Formula, Space group, Method, Result, experiment
PtBrCl, R-3m, r2SCAN+rVV10, density 6.85 g/cm³; energy above competing phases 32 meV/atom; cohesive energy 3.40 eV/atom, -
ferroelectric perovskite cadmium titanate, No. 33, r2SCAN meta-GGA, density 6.27 g/cm³; energy above competing phases 27 meV/atom; cohesive energy 5.36 eV/atom, "CdTiO3 (perovskite type, Pnma): density = 6.33 g/cm³ (X-ray cell volume)"
CaRhTeO6, P312, r2SCAN+rVV10, density 5.29 g/cm³; energy above competing phases 21 meV/atom; cohesive energy 4.73 eV/atom, -
Nb3Se4S2, C2/m, r2SCAN+rVV10, density 5.69 g/cm³; energy above competing phases 49 meV/atom; cohesive energy 5.18 eV/atom; states at Fermi level 0.40 per eV per atom, -